{"formula": "TiV3Co4Si4", "sg": "Pm", "xc": "r²SCAN", "Ti-site bond length averaged over the 11 nearest neighbours [Å]": 2.659}